Computed values

G0W0 from r2SCAN (with r2SCAN's spin-orbit coupling added) gives MgBeSe2 (space group I-42d) a theoretical spin-orbit-corrected G0W0 minimum direct gap of 4.40 eV and a theoretical energy difference between the lowest direct and fundamental quasiparticle gaps (G₀W₀ including spin–orbit coupling) of 0.00 eV.
r²SCAN gives beta-LiPb a ΔH_f of -0.32 eV atom⁻¹. When it is measured, the formation enthalpy is -61.2 kJ/mol (β-brass type, 298 K).